## Cu₂GaAlSe₄ in Ama2
DFT-r2SCAN results
energy per atom referenced to the I4̄2m atomic arrangement: 34.98 meV per atom

## Al₄AsSb₃ in Amm2
DFT-PBEsol results
energy per atom referenced to the I4̄2m atomic arrangement: 12.89 meV per atom

## Cu₂MgCl₄ in Ama2
PET-OMat-S+D3(BJ) (machine-learned potential) results
energy per atom referenced to the I4̄2m atomic arrangement: 14.95 meV per atom

## MgAg₂GeTe₄ in Ama2
AM05 results
remark: doubtful: it includes the strain energy of another functional's geometry
energy per atom referenced to the I4̄2m atomic arrangement: -2.266 meV per atom

## ZnIn₂SnP₄ in Pmm2
r2SCAN0 results
remark: doubtful: it includes the strain energy of another functional's geometry
energy per atom referenced to the I4̄2m atomic arrangement: 31.38 meV per atom

## LiZn2ScO4 in Ama2
DFT-HSE06 results
energy per atom referenced to the I4̄2m atomic arrangement: 18.58 meV per atom

## Ag2CuSbSe4 in Pmm2
DFT-HSE06 results
remark: doubtful: it includes the strain energy of another functional's geometry
energy per atom referenced to the I4̄2m atomic arrangement: 126.0 meV per atom

## Li2HgSiSe4 in Aem2
HISS results
remark: doubtful: it includes the strain energy of another functional's geometry
energy per atom referenced to the I4̄2m atomic arrangement: -0.567 meV per atom